We ran HSE06 on Mn2Ce2RaO7 in I4/mmm, no. 139 and found that its magnitude of the largest Mn magnetic moment within atomic spheres is 3.54 Bohr magnetons and its magnitude of the largest Ce magnetic moment within atomic spheres is 0.91 Bohr magnetons.

When AlMg3 in Imm2, no. 44 is calculated with r2SCAN, the 3p-projected local density of states at the Fermi level per eV per aluminum atom is 0.47.

We ran r2SCAN on BiAu2Pd in Pmmn, no. 59 and found that its Bi 6p electron count per atom (filled states) is 3.1 and its EF-referenced center of mass of the occupied Bi 6p partial DOS is -3.53 eV.

When AgHfSi in P-6m2, no. 187 is calculated with r2SCAN (remark: metallic, and in good metals electrons carry most of the heat), the bulk modulus divided by modulus of rigidity is 2.71, the speed of longitudinal sound waves is 4.59 km/s, the transverse sound velocity is 2.28 km/s, the vm is 2.56 km/s, the T_Debye is 297 K and the lower limit of lattice thermal conductivity is 0.77 W/(m·K).

We ran r2SCAN on In4Ba7Ge9 in Fmm2, no. 42 and found that its mean net atomic charge of Ba from Bader analysis is 1.24 e, its mean net atomic charge of In from Bader analysis is -0.13 e and its mean net atomic charge of Ge from Bader analysis is -0.91 e.

When PtGeS4 in C2/m, no. 12 is calculated with r2SCAN+rVV10, the theoretical slope of the minimum direct gap vs. ln(V/V0) is 1.99 eV and the bulk modulus under hydrostatic loading is 32.0 GPa.

When BiGaLa4O in Cmcm, no. 63 is calculated with r2SCAN+rVV10, the heat of formation is -1.4 eV/atom.

We ran r2SCAN on Fe3CrSb4 in P-3m1, no. 164 and found that its Cr-site μ_spin magnitude (incl. SOC) is 3.30 Bohr magnetons and its Fe-site μ_spin magnitude (incl. SOC) is 2.51 Bohr magnetons.